Simulation summary

compound; symmetry; functional; calculated electronic band gap [eV]
MgSc2O; R3m; r²SCAN+SOC; 0.00